First-principles data

CH adsorbate on Mo(321) by rev-vdW-DF2 => nearest surface Mo distance from adsorbate C 2.19 Å, C–H bond distance in the adsorbate 1.11 Å